Simulation summary

Ag-Zn-Ga compound AgZn6Ga5 in No. 47; DFT-r2SCAN; computed electronic band gap 0.00 eV